{"compound": "Cl-passivated Si0.5Ge0.5(100)-2×1 (1 Cl/dimer atom) at an added O coverage of 19.6 atoms nm⁻²", "system": "removal of one surface atom as GeCl(g), 1.23 nm² supercell", "method": "RPBE//r2SCAN+rVV10", "remark": "not checked against measurements; a rebuilt layer, which a real surface needn't reach; an upper bound; one random arrangement of the alloy", "ΔE_rem (minimum over sites found, any ligands supplied by the surface) [eV]": 4.23}
{"compound": "originally adsorbate-free Si(100) with buckled dimer rows in p(2×2) order, with 3.4 HBr nm⁻² added by adsorption", "system": "removal of one surface atom as SiBr4(g), 1.18 nm² supercell", "method": "RPBE//r2SCAN+rVV10", "remark": "not checked against measurements; an upper bound", "ΔE_rem (minimum over sites found, any ligands supplied by the surface) [eV]": 5.71}
{"compound": "initially bare Cu(100), after adsorbing 1.0 Br per nm²", "system": "removal of one surface atom as CuBr(g), 1.01 nm² cell", "method": "rev-vdW-DF2//r2SCAN+rVV10", "remark": "not checked against measurements; an upper bound", "ΔE_rem (minimum over sites found, any ligands supplied by the surface) [eV]": 3.93}
{"compound": "initially uncovered monoclinic-phase HfO2 (-111) facet following adsorption of 6.9 HCl per square nanometre", "system": "removal of one surface atom as H2O(g), 1.31 nm² supercell", "method": "RPBE//r2SCAN+rVV10", "remark": "not checked against measurements; a rebuilt layer, which a real surface needn't reach; an upper bound", "ΔE_rem (minimum over sites found, any ligands supplied by the surface) [eV]": 0.70}
{"compound": "pristine rutile TiO2(110) after adsorption of 1.7 HCl/nm²", "system": "removal of one surface atom as H2O(g), 1.15 nm² supercell", "method": "r2SCAN+rVV10", "remark": "not checked against measurements; an upper bound; sensitive to the slab's thickness", "ΔE_rem (minimum over sites found, any ligands supplied by the surface) [eV]": 3.00}
{"compound": "clean Al(111) surface after uptake of 10.9 Br atoms/nm²", "system": "removal of one surface atom as AlBr2(g), 0.83 nm² supercell", "method": "rev-vdW-DF2//r2SCAN+rVV10", "remark": "not checked against measurements; a rebuilt layer, which a real surface needn't reach; an upper bound", "ΔE_rem (minimum over sites found, any ligands supplied by the surface) [eV]": 2.15}